At the revTPSS level, cubic CsO4Cl (0 0 1) (8.1 Å film) (remark: doubtful: it includes the strain energy of another functional's geometry) shows a surface energy σ of 0.03 J m⁻².

At the PBE+D3 level, rhombohedral Al2PSb (11-20) [R3m] (16.6 Å film) shows an ionization potential (IP) of 4.68 eV.

According to DFT-HSE06, monoclinic NaLi2Rh3O6 [C2/m] has a theoretical E_g of 3.21 eV.

According to DFT-PBE, orthorhombic ZrNiGe2 (1 0 0) [Pmn21] (5.9 Å film) has a WF of 4.15 eV.

According to DFT-HSE06, a (100) film of InGaAs2 (about 12 Å thick ({11-20} on the underlying hexagonal axes), with Sb for the outermost As) has an ionization potential (IP) of 5.26 eV.

At the DFT-PBEsol level, trigonal GaAlN2 [P3m1] shows a lattice parameter a of 3.147 angstrom and a unit-cell edge length c of 15.27 angstrom.

At the DFT-PBEsol level, neutral V_{O} in spinel CdGa2O4 [Fd-3m] (28-atom cell, from the pure elements) shows a ΔE_f of 3.85 eV.

At the DFT-PBEsol level, tetragonal ZrHfN2 (1 1 0) [P4/mmm] (9.0 Å film) shows a DOS within ~0.2 eV of E_F of 0.396 states/eV per atom.

According to PET-OMat-S (machine-learned potential), tetragonal YSc2InN4 [I-4m2] has a compression modulus of 167 GPa.

At the PW91 level, the (010) surface of RbAgHfTe3 [P21/m] (6.2 Å film) shows a WF of 4.09 eV.

According to DFT-PBEsol, trigonal Al2CS [P3m1] has a mean atomic volume of 15.4 Å3/atom.

At the DFT-PBE level, a 2D form of Hf4SeS7 shows an electron affinity (EA) of 5.14 eV.

According to EAM (force field), rhombohedral Fe3Ni2 (0001) [R-3m] (12.3 Å film) has a surface energy σ of 1.99 J m⁻².

At the GFN1-xTB (tight binding) level, neutral Mo_{W} in hexagonal NbW2MoSe8 [P-6m2] (36-atom cell) shows a DOS within ~0.4 eV of E_F of 0.303 states/eV per atom.

According to DFT-PBE, N_{O} (site 5 of 7) in rhombohedral Cd2Zn5O7 [R3m] (4.76% N) has a lattice parameter a of 3.341 angstrom, a unit-cell edge length c of 58.52 angstrom, a mean distance between the dopant and its 4 nearest neighbours of 1.968 angstrom and a per-atom volume change ΔV/V_0 of -0.173 %.

At the DFT-PBEsol level, cubic RbCdBr3 [Pm-3m] shows a conduction-band effective mass of 0.15 m_e.

At the DFT-PBEsol level, orthorhombic NiGe (1 0 0) [Pnma] (10.6 Å film) shows a WF of 4.72 eV.

At the DFT-PBEsol level, Zr substituting for Ta in MgTa2O6 [P42/mnm] (25% Zr) shows a lattice parameter a of 4.758 angstrom, a unit-cell edge length c of 9.300 angstrom, a mean distance between the dopant and its 6 nearest neighbours of 2.086 angstrom and a per-atom volume change ΔV/V_0 of 2.560 %.

As measured, TaC (phase not stated) has a mean surface energy of 1.29 J/m² (1373 K). According to DFT-r2SCAN, rock-salt TaC (1 1 0) (14.1 Å film) has a surface energy σ of 3.43 J m⁻².

According to DFT-r2SCAN, monoclinic Li3AlGa2S3Se3 [Cm] has a formation energy of -1.06 eV atom⁻¹.

According to DFT-PBE, neutral F_{i} in hexagonal Ca6MnN5 [P63/mcm] (24-atom cell) has a net spin magnetization integrated over the cell of 3 μB and a largest on-site spin moment of 1.672 μB.

At the DFT-PBE level, Bi_{Zr} in orthorhombic SrZrO3 [Imma] (1 in 6) (remark: doubtful) shows a net spin magnetization integrated over the cell of 0.499 μB and a largest on-site spin moment of 0.063 μB.

At the DFT-PBE level, MgZn2-type HfAl2 (10-10) (4.5 Å film) shows a DOS within ~0.2 eV of E_F of 0.803 states/eV per atom.

At the DFT (LDA) level, monoclinic BiInSe3 [C2/m] shows a mean atomic volume of 25.8 Å3/atom.